DFT results

r2SCAN gives the (110) surface of UPt2Zn4 [P42/mnm] a surface energy per unit area of 1.25 J/m2.

r2SCAN predicts that PdLa₂BaO₅ [P4/mbm] has a ΔHf of -2.90 eV atom⁻¹.

r2SCAN predicts that Gd2HfN3 [C2/m] has a ΔHf of -1.86 eV atom⁻¹.

r2SCAN+U+rVV10 gives VTi₂O₅ [C2/c] a shear modulus of elasticity of 86 GPa and a Young's modulus (Y) of 225 GPa.

HSE06 (on a learned potential's structures, which DFT didn't relax again where its forces were small, with any size correction from that potential's own relaxations, and in HSE06's lattice) gives Cr₂BaO₄ [Pmmn] a HSE06 diffusion barrier for interstitial hydrogen along the most favourable path of 0.556 eV.

r2SCAN gives TiFe₂Si [Fm3̄m] a ρ of 6.93 g/cm3, an energy relative to competing phases of -37 meV/atom and a crystal binding energy relative to isolated atoms of 5.20 eV atom⁻¹.

r2SCAN gives Ir₇AlSr₂₄O₄₈ [P1] a ΔHf of -2.33 eV atom⁻¹.

r2SCAN+rVV10 predicts that the (100) surface of SnS2 [I-42d] has an E_vac − E_CBM (semilocal DFT) of 4.79 eV and a semilocal ionization energy of 6.93 eV. Measurements on SnS2 (P-3m1) find an electron affinity of 4.16 eV (single crystal, 300 K, slight surface contamination, possible band bending, XPS and IPES) and an ionisation energy of 6.44 eV (single crystal, 300 K, slight surface contamination, possible band bending, XPS).